yttrium osmium nickel germanide (Y₂OsNiGe₄) in Amm2 by r²SCAN -> minimum optical phonon frequency ω_min at the Γ point (imaginary modes negative) 39.00 cm⁻¹
hexagonal close-packed lutecium, +0.75% uniaxial strain along [11-20] by HSE06 -> minimum optical phonon frequency ω_min at the Γ point (imaginary modes negative) 64.97 cm⁻¹
SnF4 in C2/c, at 1 GPa by HSE06+D3 -> minimum optical phonon frequency ω_min at the Γ point (imaginary modes negative) 122.7 cm⁻¹
lutetium niobium oxide (Lu₃NbO₇) in Cmcm, on the lattice of La3NbO7 by r²SCAN -> minimum optical phonon frequency ω_min at the Γ point (imaginary modes negative) -127.9 cm⁻¹, direction-averaged optical dielectric constant 4.549, directionally averaged long-wavelength refractive index 2.133
lanthanum platinum germanide (LaPt₃Ge) in P4mm by PET-OMat-S (machine-learned potential) -> minimum optical phonon frequency ω_min at the Γ point (imaginary modes negative) 65.06 cm⁻¹
C₂₀H₁₀N₄S₂ in P1̄ by rVV10 -> minimum optical phonon frequency ω_min at the Γ point (imaginary modes negative) 26.33 cm⁻¹
Ru-Bi compound RuBi₂ in Fm3̄m by HSE06 -> minimum optical phonon frequency ω_min at the Γ point (imaginary modes negative) 112.1 cm⁻¹
C₄₀H₆₀N₂O₆ in P1̄, at 1 GPa by rVV10 -> minimum optical phonon frequency ω_min at the Γ point (imaginary modes negative) 50.01 cm⁻¹
Co-Ni-Ga compound CoNi₂Ga in P4/mmm, -1% biaxial strain in the (001) plane by SevenNet-l3i5 (machine-learned potential) -> minimum optical phonon frequency ω_min at the Γ point (imaginary modes negative) 143.7 cm⁻¹
Ba2YAgO4 in P4/mmm by SevenNet-0 (machine-learned potential) -> minimum optical phonon frequency ω_min at the Γ point (imaginary modes negative) -56.90 cm⁻¹
Ta₃Co₄Ge₂Si₂ in Immm by MACE-MPA-0 (machine-learned potential) -> minimum optical phonon frequency ω_min at the Γ point (imaginary modes negative) 80.26 cm⁻¹
beryllium lead sulfide (Be₃PbS₄) in P4̄3m by HSE06 -> minimum optical phonon frequency ω_min at the Γ point (imaginary modes negative) 95.67 cm⁻¹
HfCSi₂O₈ in P3 by MACE-MPA-0 (machine-learned potential) -> minimum optical phonon frequency ω_min at the Γ point (imaginary modes negative) -120.0 cm⁻¹
Fe-Co-Pd compound Fe₂CoPd in P6̄m2 by MACE-MPA-0 (machine-learned potential) -> minimum optical phonon frequency ω_min at the Γ point (imaginary modes negative) 67.79 cm⁻¹
C₂F₆Hg₂O₆S₂ in P1̄, at 6 GPa by HSE06+D3(BJ) -> minimum optical phonon frequency ω_min at the Γ point (imaginary modes negative) 35.94 cm⁻¹
magnesium potassium aluminum telluride (Mg₂KAlTe₄) in I4̄2m by SevenNet-0 (machine-learned potential) (remark: doubtful: it relaxed to a cell whose proportions differ from the given one's by over 8%) -> minimum optical phonon frequency ω_min at the Γ point (imaginary modes negative) 30.12 cm⁻¹
vanadium lead oxide (V₆Pb₂O) in P3̄m1 by PET-MAD-S 1.6 (machine-learned potential) -> minimum optical phonon frequency ω_min at the Γ point (imaginary modes negative) 82.50 cm⁻¹
PtCu5 in P2/m by r²SCAN -> minimum optical phonon frequency ω_min at the Γ point (imaginary modes negative) 75.32 cm⁻¹
scandium aluminum carbide (ScAl₃C₃) in P6₃/mmc by r²SCAN -> minimum optical phonon frequency ω_min at the Γ point (imaginary modes negative) 64.80 cm⁻¹
ordered Sn₀.₅Si₀.₅Pb₇ in R3m by PET-MAD-S 1.6 (machine-learned potential) -> minimum optical phonon frequency ω_min at the Γ point (imaginary modes negative) 10.57 cm⁻¹
Mn-Co-Al compound MnCo₂Al₄ in R3̄m by PET-OMat-S (machine-learned potential) -> minimum optical phonon frequency ω_min at the Γ point (imaginary modes negative) 143.7 cm⁻¹
Ca₂GeSe₄ in Cmmm by SevenNet-l3i5 (machine-learned potential) -> minimum optical phonon frequency ω_min at the Γ point (imaginary modes negative) 49.01 cm⁻¹
Co-Ni-Cu compound CoNi₅Cu₄ in P4/mmm by PET-OMat-S (machine-learned potential) -> minimum optical phonon frequency ω_min at the Γ point (imaginary modes negative) 62.48 cm⁻¹
TiNb11 in Cmmm by PET-OMat-S (machine-learned potential) -> minimum optical phonon frequency ω_min at the Γ point (imaginary modes negative) 93.00 cm⁻¹